Computed values

Crystal	Case	Theory	Remark	Result
aqueous peracetic acid–HF oxidation of the Si–Si bond of SiH2(OH)–SiH3 as a molecular model of silicon	3 extra waters included explicitly, relative to the preassociated etchant at 1 M, multistep oxidation path	ωB97M-V/SMD//B3LYP-D4	this method missed its lab check	Gibbs free energy of the reactant complex relative to the separated reactants at 25 °C 25.8 kJ/mol; free energy of TS1 (Si–O formation with H transfer) relative to the isolated reactants at 25 °C 68.8 kJ/mol; G_rel of the intermediate (adduct, 25 °C, separated reactants as reference) 67.0 kJ/mol; Gibbs free energy change from the free reactants to the second transition state (Si–O bond forms as the Si–Si and O–O bonds break, with 3 hydrogen transfers) at 25 °C 85.7 kJ/mol; ΔG(separated reactants → product complex) at 25 °C -522.0 kJ/mol
hydrolytic cleavage of the indium–phosphorus bond of the InP model compound In(OH)2(H2O)-PH2 by H2O in an aqueous medium	hydrolytic cleavage in neat water with 3 additional explicit waters	PBE0-D3(BJ)/SMD//B3LYP-D4	this method missed its lab check; includes the metal's uptake of water; the metal may hold too few waters	Gibbs free energy of the reactant complex relative to the separated reactants at 25 °C -10.5 kJ/mol
aqueous cleavage of the Si-O bond of Si(OH)3-OH by water (helped by H2PO4⁻)	1 M etchant, 3 more waters treated explicitly, associative channel	ωB97M-V/SMD//B3LYP-D4	this method missed its lab check	Gibbs free energy of the reactant complex relative to the separated reactants at 25 °C 1.9 kJ/mol; Gibbs free energy of the first intermediate (adduct) relative to the separated reactants at 25 °C 59.1 kJ/mol; Gibbs free energy change from the isolated reactants to the second transition state (hydrogen transfer) at 25 °C 59.4 kJ/mol; relative free energy at 25 °C of the adduct formed as the second intermediate, with the sum of the isolated reactants set to zero 48.7 kJ/mol; ΔG(separated reactants → Si-O cleavage TS3) at 25 °C 53.3 kJ/mol; ΔG(separated reactants → product complex) at 25 °C 11.4 kJ/mol
cleavage of the Ge-Ge linkage in the Ge cluster model GeH(OH)2-GeH3 by aqueous F⁻ together with NH4⁺	extra explicit H2O: 3, etchant: 1 mol/L, preassociated, pathway: direct, no adduct	PBE0-D3(BJ)/SMD//B3LYP-D4	this method missed its lab check	Gibbs free energy of the reactant complex relative to the separated reactants at 25 °C 15.4 kJ/mol; free energy of TS1 (forming Ge-F, breaking Ge-Ge) relative to isolated reactants at 25 °C 115.7 kJ/mol; relative Gibbs energy ΔG of the intermediate (bond cleaved, incoming group bound to the central atom, 25 °C, separated reactants as zero) 107.2 kJ/mol; Gibbs free energy change from the isolated reactants to the second transition state (hydrogen transfer) at 25 °C 119.2 kJ/mol; ΔG(separated reactants → product complex) at 25 °C 33.3 kJ/mol
Sc-O bond scission by aqueous HF2⁻ in Sc(OH)2(H2O)-OSi(OH)3 (a model cluster for Sc silicate)	microsolvated by 3 extra waters, 1 mol/L etchant, metal binds the entering ligand first	LC-ωPBE-D3(BJ)/SMD//B3LYP-D4	this method missed its lab check; includes the metal's uptake of water; the metal may hold too few waters; forms with a further bridge, which can be much lower, were left out	Gibbs free energy of the reactant complex relative to the separated reactants at 25 °C -61.2 kJ/mol; Gibbs free energy change at 25 °C from the separated reactants to transition state 1 (Sc-F bond-forming step) -34.3 kJ/mol; free energy of intermediate 1 (bond not yet cleaved, new ligand other than water bound to the metal) at 25 °C with respect to the separated reactants -87.9 kJ/mol; Gibbs free energy of TS2 (Sc–F bond formation) relative to the separated reactants at 25 °C -56.1 kJ/mol; Gibbs free energy of the second intermediate (bond intact, new non-water ligand on the metal) relative to the separated reactants at 25 °C -106.2 kJ/mol; G_rel of the 3rd TS (2 H transfers, T = 25 °C, separated reactants as reference) -84.6 kJ/mol
cleavage of the Si–H bond in the silicon cluster model SiH(SiH3)(OH)–H by HF in aqueous solution	1 M etchant, 3 more waters treated explicitly, associative channel	ωB97M-V/C-PCM//B3LYP-D4	this method missed its lab check	Gibbs free energy of the reactant complex relative to the separated reactants at 25 °C 22.5 kJ/mol; G_rel of the intermediate (adduct, 25 °C, separated reactants as reference) 63.9 kJ/mol; ΔG(TS2, Si–H cleavage + H transfer) vs. separated reactants at 25 °C 68.9 kJ/mol; ΔG(separated reactants → product complex) at 25 °C -74.1 kJ/mol
aqueous-phase scission of the gallium–oxygen bond in GaCl2(H2O)-OGa(OH)2(H2O) (a molecular model for Ga2O3) by H2O2 (whose oxygen–oxygen bond stays intact)	microsolvated by 3 extra waters, 1 mol/L etchant, metal binds the entering ligand first	r2SCAN-D4/SMD//B3LYP-D4	this method missed its lab check; includes the metal's uptake of water; the metal may hold too few waters; forms with a further bridge, which can be much lower, were left out	Gibbs free energy of the reactant complex relative to the separated reactants at 25 °C -15.4 kJ/mol; free energy of TS1 (Ga–O formation with H transfer) relative to the isolated reactants at 25 °C -1.2 kJ/mol; ΔG(separated reactants → intermediate) at 25 °C, with the bond still intact and a new ligand other than water on the metal -16.6 kJ/mol; ΔG of TS2 vs. separated reactants (Ga–O cleavage, 25 °C) 16.6 kJ/mol; ΔG(separated reactants → product complex) at 25 °C -3.5 kJ/mol
HOCl-induced oxidation in water of the Si–Ge linkage in a SiH2(GeH3)–GeH3 cluster representing SiGe	one-step oxidation, [etchant] = 1 M, 3 extra explicit H2O	ωB97M-V/C-PCM//B3LYP-D4	this method missed its lab check	Gibbs free energy of the reactant complex relative to the separated reactants at 25 °C 37.6 kJ/mol; Gibbs energy of the transition state relative to the separated reactants (Si-O forms, Ge-O forms, Si-Ge breaks, O-Cl breaks and H transfer, 25 °C) 121.2 kJ/mol; ΔG(separated reactants → product complex) at 25 °C -335.3 kJ/mol
aqueous cleavage of the Si-O bond of Si(C6H5)(OH)2-OSiH3 (a cluster model of a low-k film or a silane's monolayer) by HF	1 M etchant, 3 more waters treated explicitly, associative channel	r2SCAN-D4/SMD//B3LYP-D4	this method missed its lab check	Gibbs free energy of the reactant complex relative to the separated reactants at 25 °C 5.1 kJ/mol; Gibbs free energy change at 25 °C from the separated reactants to transition state 1 (Si-F bond-forming step) 47.3 kJ/mol; Gibbs free energy of the first intermediate (adduct) relative to the separated reactants at 25 °C 39.0 kJ/mol; relative free energy at 25 °C of the adduct formed as the second intermediate, with the sum of the isolated reactants set to zero 36.6 kJ/mol; ΔG(separated reactants → Si-O cleavage TS3) at 25 °C 41.7 kJ/mol; ΔG(separated reactants → product complex) at 25 °C 4.6 kJ/mol
the aqueous oxidation of the Si-B bond of SiH2(OH)-BH3⁻ (a cluster model of boron-doped silicon) by H2O2 with HCl	3 further explicit waters, etchant at 1 mol/L, its parts already together, one-step oxidation	DLPNO-CCSD(T)/CBS//B3LYP-D4 plus ωB97M-V/SMD solvation	this method missed its lab check	Gibbs free energy of the reactant complex relative to the separated reactants at 25 °C 4.8 kJ/mol; TS free energy vs. isolated reactants (Si-O and B-O made, Si-B and O-O broken, with H transfer) at 25 °C 100.5 kJ/mol; ΔG(separated reactants → product complex) at 25 °C -514.8 kJ/mol
aqueous-phase attack of H2O on the oxide of SiGe (modeled by the Ge(OH)3-OSiH3 cluster) with rupture of the Ge–O bond	+4 explicit H2O, pure H2O, associative	LC-ωPBE-D3(BJ)/SMD//B3LYP-D4	this method missed its lab check	Gibbs free energy of the reactant complex relative to the separated reactants at 25 °C 21.3 kJ/mol; Gibbs free energy of the first intermediate (adduct) relative to the separated reactants at 25 °C 38.9 kJ/mol; relative free energy at 25 °C of the adduct formed as the second intermediate, with the sum of the isolated reactants set to zero 56.7 kJ/mol; Int3 adduct free energy vs. free reactants (25 °C) 51.2 kJ/mol; ΔG(separated reactants → product complex) at 25 °C 27.8 kJ/mol
Ti-O bond breaking by HF2⁻(aq) in TiO2 modeled as a Ti(OH)3-OTi(OH)3 cluster	1 further explicit water, [etchant] = 1 M, path with the metal binding the incoming group first	r2SCAN-D4/SMD//B3LYP-D4	this method missed its lab check; includes the metal's uptake of water; the metal may hold too few waters; with so few waters the separated reactants lie too high, so the etchant seems too reactive; forms with a further bridge, which can be much lower, were left out	Gibbs free energy of the reactant complex relative to the separated reactants at 25 °C -11.0 kJ/mol; Gibbs free energy change at 25 °C from the separated reactants to transition state 1 (Ti-F bond-forming step) 0.8 kJ/mol; free energy of intermediate 1 (bond not yet cleaved, new ligand other than water bound to the metal) at 25 °C with respect to the separated reactants -34.4 kJ/mol; Gibbs free energy of TS2 (Ti–F bond formation) relative to the separated reactants at 25 °C -17.8 kJ/mol; Gibbs free energy of the second intermediate (bond intact, new non-water ligand on the metal) relative to the separated reactants at 25 °C -58.1 kJ/mol; ΔG(separated reactants → Ti-O cleavage TS3) at 25 °C -10.1 kJ/mol
wet-etch step in which aqueous F⁻ breaks the Si-O bond of the SiO2 cluster model Si(OH)2F-OSi(OH)3	1 further explicit water, etchant at 1 mol/L, associative path	r2SCAN-D4/SMD//B3LYP-D4	this method missed its lab check; with so few waters the separated reactants lie too high, so the etchant seems too reactive	Gibbs free energy of the reactant complex relative to the separated reactants at 25 °C -51.1 kJ/mol; Gibbs free energy change at 25 °C from the separated reactants to transition state 1 (Si-F bond-forming step) -30.8 kJ/mol; G_rel of the intermediate (adduct, 25 °C, separated reactants as reference) -52.1 kJ/mol; ΔG of TS2 vs. separated reactants (Si–O cleavage, 25 °C) 9.7 kJ/mol; ΔG(separated reactants → product complex) at 25 °C -47.7 kJ/mol
the aqueous cleavage of the Ti-N bond of Ti(OOH)(OH)2-NHTi(OH)3 (a cluster model of titanium nitride in peroxide) by water	3 further explicit waters, in pure water, hydrolysis	PBE0-D3(BJ)/SMD//B3LYP-D4	this method missed its lab check; includes the metal's uptake of water; the metal may hold too few waters; forms with a further bridge, which can be much lower, were left out	Gibbs free energy of the reactant complex relative to the separated reactants at 25 °C 0.7 kJ/mol; Gibbs free energy of the TS relative to separated reactants, Ti-N cleavage with H transfer, at 25 °C 16.4 kJ/mol
splitting of the Si–Si linkage in SiH2(OH)-SiH3 (a molecular model of silicon) by the combined action of HF and H3O⁺ in water	explicit solvation by 3 extra waters, 1 molar etchant in preassociated form, associative channel	DLPNO-CCSD(T)/CBS//B3LYP-D4 plus ωB97M-V/SMD solvation	this method missed its lab check	Gibbs free energy of the reactant complex relative to the separated reactants at 25 °C 27.2 kJ/mol; Gibbs activation energy ΔG‡ of TS1 measured from the separate reactants (3 H transfers with formation of the Si-F bond, 25 °C) 56.0 kJ/mol; G_rel of the intermediate (adduct, 25 °C, separated reactants as reference) 13.7 kJ/mol; Gibbs free energy of TS2 (Si–Si cleavage with 3 H transfers) relative to the separated reactants at 25 °C 115.2 kJ/mol; ΔG(separated reactants → product complex) at 25 °C -107.0 kJ/mol
reaction in water in which H2O2 oxidizes the Si–H bond of SiH(SiH3)2–H (a molecular model of silicon)	stepwise oxidative pathway, 1 M etchant, 6 added explicit waters	ωB97M-V/SMD//B3LYP-D4	this method missed its lab check	Gibbs free energy of the reactant complex relative to the separated reactants at 25 °C 29.8 kJ/mol; Gibbs free energy change at 25 °C from the separated reactants to transition state 1 (Si-O bond-forming step) 107.4 kJ/mol; G_rel of the intermediate (adduct, 25 °C, separated reactants as reference) 95.6 kJ/mol; Gibbs free energy of TS2 (H–O formation, Si–H and O–O cleavage, H transfer) relative to the separated reactants at 25 °C 145.4 kJ/mol; ΔG(separated reactants → product complex) at 25 °C -380.9 kJ/mol
Ge-O bond breaking in the cluster Ge(GeH3)3-OGeH3, modelling the native oxide of germanium, by H3PO4 in aqueous solution	1 M etchant, 3 more waters treated explicitly, associative channel	ωB97M-V/C-PCM//B3LYP-D4	this method missed its lab check	Gibbs free energy of the reactant complex relative to the separated reactants at 25 °C 22.5 kJ/mol; Gibbs free energy change at 25 °C from the separated reactants to transition state 1 (Ge-O bond-forming step) 76.0 kJ/mol; G_rel of the intermediate (adduct, 25 °C, separated reactants as reference) 27.5 kJ/mol; ΔG(separated reactants → product complex) at 25 °C -0.3 kJ/mol
SiH3-SiH3 silicon cluster model with its Si-Si bond oxidized by HO2⁻ in aqueous solution	stepwise oxidative pathway, 1 M etchant, 4 added explicit waters	ωB97M-V/SMD//B3LYP-D4	this method missed its lab check	Gibbs free energy of the reactant complex relative to the separated reactants at 25 °C 18.8 kJ/mol; Gibbs free energy change at 25 °C from the separated reactants to transition state 1 (Si-O bond-forming step) 29.7 kJ/mol; G_rel of the intermediate (adduct, 25 °C, separated reactants as reference) 22.3 kJ/mol; free energy of the second transition state (Si–O bond forming, Si–Si and O–O bonds breaking, hydrogen transfer) with respect to the isolated reactants at 25 °C 59.4 kJ/mol; ΔG(separated reactants → product complex) at 25 °C -504.3 kJ/mol
Ge–O bond scission in Ge(OH)3-OGe(OH)3, a molecular model of GeO2, via acidic hydrolysis with H3O⁺ in water	without additional explicit water molecules, etchant 1 mol L⁻¹, associative route	ωB97M-V/SMD//B3LYP-D4	this method missed its lab check; with so few waters the separated reactants lie too high, so the etchant seems too reactive	Gibbs free energy of the reactant complex relative to the separated reactants at 25 °C -20.0 kJ/mol; free energy of TS1 (Ge–O formation with H transfer) relative to the isolated reactants at 25 °C 36.6 kJ/mol; G_rel of the intermediate (adduct, 25 °C, separated reactants as reference) -4.3 kJ/mol; ΔG of TS2 vs. separated reactants (Ge–O cleavage, 25 °C) 30.7 kJ/mol; ΔG(separated reactants → product complex) at 25 °C 9.8 kJ/mol
hydrolytic cleavage of the silicon–oxygen bond of the SiO2 model compound Si(OH)F2-OSiH3 by H2O in an aqueous medium	without additional explicit water molecules, etchant 1 mol L⁻¹, associative route	PBE0-D3(BJ)/SMD//B3LYP-D4	this method missed its lab check	Gibbs free energy of the reactant complex relative to the separated reactants at 25 °C -1.5 kJ/mol; Gibbs free energy change at 25 °C from the separated reactants to transition state 1 (Si-O bond-forming step) 34.6 kJ/mol; G_rel of the intermediate (adduct, 25 °C, separated reactants as reference) 32.9 kJ/mol; relative Gibbs energy of TS2 (Si-O cleavage and H transfer, 25 °C, separated reactants = 0) 116.5 kJ/mol; ΔG(separated reactants → product complex) at 25 °C 18.7 kJ/mol
aqueous-phase scission of the zirconium–oxygen bond in Zr(OH)3-OZr(OH)3 (a molecular model for ZrO2) by H3PO4	microsolvated by 2 extra waters, 1 mol/L etchant, metal binds the entering ligand first	LC-ωPBE-D3(BJ)/SMD//B3LYP-D4	this method missed its lab check; includes the metal's uptake of water; the metal may hold too few waters; forms with a further bridge, which can be much lower, were left out	Gibbs free energy of the reactant complex relative to the separated reactants at 25 °C -77.0 kJ/mol; Gibbs free energy change at 25 °C from the separated reactants to transition state 1 (Zr-O bond-forming step) -70.0 kJ/mol; free energy of intermediate 1 (bond not yet cleaved, new ligand other than water bound to the metal) at 25 °C with respect to the separated reactants -109.3 kJ/mol; Gibbs free energy change from the isolated reactants to the second transition state (hydrogen transfer) at 25 °C -95.2 kJ/mol; Gibbs free energy of the second intermediate (bond intact, new non-water ligand on the metal) relative to the separated reactants at 25 °C -120.1 kJ/mol; ΔG‡ for Zr-O bond formation via TS3 measured from the separated reactants at 25 °C -118.8 kJ/mol
cleavage of the Si–O bond in Si(OH)3-OH by OH⁻ in aqueous solution	1 M etchant, 6 more waters treated explicitly, associative channel	ωB97M-V/SMD//B3LYP-D4	this method missed its lab check	Gibbs free energy of the reactant complex relative to the separated reactants at 25 °C -18.4 kJ/mol; free energy of TS1 (Si–O formation with H transfer) relative to the isolated reactants at 25 °C 31.8 kJ/mol; G_rel of the intermediate (adduct, 25 °C, separated reactants as reference) 2.7 kJ/mol; relative Gibbs energy of TS2 (Si-O cleavage and H transfer, 25 °C, separated reactants = 0) 37.8 kJ/mol; ΔG(separated reactants → product complex) at 25 °C -19.1 kJ/mol
aqueous-phase Si–H bond breaking induced by F⁻ in the Si(SiH3)3–H cluster representing Si	without additional explicit water molecules, etchant 1 mol L⁻¹, associative route	ωB97M-V/C-PCM//B3LYP-D4	this method missed its lab check; with so few waters the separated reactants lie too high, so the etchant seems too reactive	Gibbs free energy of the reactant complex relative to the separated reactants at 25 °C -3.7 kJ/mol; G_rel of the intermediate (adduct, 25 °C, separated reactants as reference) -27.8 kJ/mol; ΔG(separated reactants → product complex) at 25 °C 69.2 kJ/mol
the aqueous cleavage of the W-O bond of WO2(OH)-OWO2OH (a cluster model of WO3) by HF2⁻	4 further explicit waters, etchant at 1 mol/L, a path on which the metal first binds the new group	PBE0-D3(BJ)/SMD//B3LYP-D4	this method missed its lab check; includes the metal's uptake of water; the metal may hold too few waters; forms with a further bridge, which can be much lower, were left out	Gibbs free energy of the reactant complex relative to the separated reactants at 25 °C -46.3 kJ/mol; free energy of TS1 (W–F formation with H transfer) relative to the isolated reactants at 25 °C -33.7 kJ/mol; free energy of intermediate 1 (bond not yet cleaved, new ligand other than water bound to the metal) at 25 °C with respect to the separated reactants -67.2 kJ/mol; Gibbs free energy of TS2 (W–F bond formation) relative to the separated reactants at 25 °C -49.3 kJ/mol; Gibbs free energy of the second intermediate (bond intact, new non-water ligand on the metal) relative to the separated reactants at 25 °C -87.5 kJ/mol; Gibbs free energy of TS3 (H transfer) relative to the separated reactants at 25 °C -52.7 kJ/mol
aqueous-phase scission of the silicon–oxygen bond in SiF3-OSi(OH)3 (a molecular model for SiO2) by HF	1 M etchant, 2 more waters treated explicitly, associative channel	DLPNO-CCSD(T)/CBS//B3LYP-D4 plus ωB97M-V/SMD solvation	this method missed its lab check	Gibbs free energy of the reactant complex relative to the separated reactants at 25 °C 23.1 kJ/mol; free energy of TS1 (Si–F formation with H transfer) relative to the isolated reactants at 25 °C 44.3 kJ/mol; Gibbs free energy of the first intermediate (adduct) relative to the separated reactants at 25 °C 15.5 kJ/mol; free energy of the Si–O bond-forming/H-transfer transition state TS2 at 25 °C relative to the reactants at infinite separation 51.7 kJ/mol; relative free energy at 25 °C of the adduct formed as the second intermediate, with the sum of the isolated reactants set to zero 21.3 kJ/mol; G(TS3, Si-O breaking + H transfer) − G(separated reactants) at 25 °C 40.0 kJ/mol
the aqueous oxidation of the Si-Ge bond of SiH2-Ge on an edge of a ten-atom cage cut from silicon and capped with H, as on a (100) face, with Si elsewhere (a cluster model of SiGe) by peracetic acid	3 further explicit waters, etchant at 1 mol/L, one-step oxidation	LC-ωPBE-D3(BJ)/SMD//B3LYP-D4	this method missed its lab check	Gibbs free energy of the reactant complex relative to the separated reactants at 25 °C 20.1 kJ/mol; ΔG(separated reactants → product complex) at 25 °C -376.1 kJ/mol
Ge–Ge bond rupture on H₂O attack in aqueous medium (germanium represented by the cluster Ge(GeH3)(OH)2–GeH3)	1 extra explicit H2O, pure water with no added etchant, direct, adduct-free	ωB97M-V/SMD//B3LYP-D4	this method missed its lab check	Gibbs free energy of the reactant complex relative to the separated reactants at 25 °C 15.1 kJ/mol; free-energy level of the transition state relative to the separated reactants, Ge-O bond making with Ge-Ge scission and H transfer, 25 °C 153.3 kJ/mol; ΔG(separated reactants → product complex) at 25 °C 4.9 kJ/mol
H2O2-mediated oxidation of the Si–Si bond of Si(OH)3-Si(GeH3)3 (a molecular model of SiGe) in water	stepwise oxidative pathway, 1 M etchant, 3 added explicit waters	ωB97M-V/C-PCM//B3LYP-D4	this method missed its lab check	Gibbs free energy of the reactant complex relative to the separated reactants at 25 °C 23.1 kJ/mol; G_rel of the intermediate (adduct, 25 °C, separated reactants as reference) 73.3 kJ/mol; Gibbs free energy change from the free reactants to the second transition state (Si–O bond forms as the Si–Si and O–O bonds break, with 2 hydrogen transfers) at 25 °C 106.7 kJ/mol; ΔG(separated reactants → product complex) at 25 °C -498.2 kJ/mol
aqueous H2O2 oxidation, with HCl participating, of the Si–Ge bond in a cluster mimicking SiGe (SiH(GeH3)2-GeH3)	concerted oxidation pathway, 3 extra explicit waters, 1 mol L⁻¹ pre-associated etchant	ωB97M-V/C-PCM//B3LYP-D4	this method missed its lab check	Gibbs free energy of the reactant complex relative to the separated reactants at 25 °C 43.2 kJ/mol; transition-state Gibbs free energy relative to separated reactants, Si-O and Ge-O formation, Si-Ge and O-O cleavage and 2 H transfers at 25 °C 151.2 kJ/mol; ΔG(separated reactants → product complex) at 25 °C -382.4 kJ/mol
the aqueous cleavage of the Mo-O bond of MoO2(OH)-OMoO2OH (a cluster model of MoO3) by HCl	3 further explicit waters, etchant at 1 mol/L, its parts already together, a path on which the metal first binds the new group	r2SCAN-D4/SMD//B3LYP-D4	this method missed its lab check; includes the metal's uptake of water; the metal may hold too few waters; forms with a further bridge, which can be much lower, were left out	Gibbs free energy of the reactant complex relative to the separated reactants at 25 °C -6.9 kJ/mol; Gibbs free energy change at 25 °C from the separated reactants to transition state 1 (Mo-Cl bond-forming step) 13.4 kJ/mol; ΔG(separated reactants → intermediate) at 25 °C, with the bond still intact and a new ligand other than water on the metal -14.2 kJ/mol; relative Gibbs energy of TS2 (Mo-O cleavage and H transfer, 25 °C, separated reactants = 0) 20.5 kJ/mol; ΔG(separated reactants → product complex) at 25 °C 7.4 kJ/mol
aqueous-phase scission of the silicon–oxygen bond in SiF3-OSiH3 (a molecular model for SiO2) by HF	without additional explicit water molecules, etchant 1 mol L⁻¹, associative route	LC-ωPBE-D3(BJ)/SMD//B3LYP-D4	this method missed its lab check	Gibbs free energy of the reactant complex relative to the separated reactants at 25 °C 17.2 kJ/mol; free energy of TS1 (Si–F formation with H transfer) relative to the isolated reactants at 25 °C 102.2 kJ/mol; G_rel of the intermediate (adduct, 25 °C, separated reactants as reference) 20.0 kJ/mol; ΔG(separated reactants → product complex) at 25 °C 22.6 kJ/mol
aqueous oxidation of the Si-H bond of Si-H on the dimer of a nine-atom cage cut from Si(100) and capped with H (a cluster model of silicon) by H2O2 with HF	concerted oxidation pathway, 3 extra explicit waters, 1 mol L⁻¹ pre-associated etchant	ωB97M-V/SMD//B3LYP-D4	this method missed its lab check	Gibbs free energy of the reactant complex relative to the separated reactants at 25 °C 20.2 kJ/mol; Gibbs free energy of activation relative to the separated reactants at 25 °C (Si–O and H–O forming, Si–H and O–O breaking, 4 H transferred) 138.9 kJ/mol; ΔG(separated reactants → product complex) at 25 °C -383.6 kJ/mol